r2SCAN+rVV10 gives WOCl2 in C2/m a net spin moment of 0.0 μ_B/atom.

r²SCAN predicts that Tc$_{2}$CaSi$_{2}$ in I4/mmm has a net spin moment of 0.0 μ_B/atom.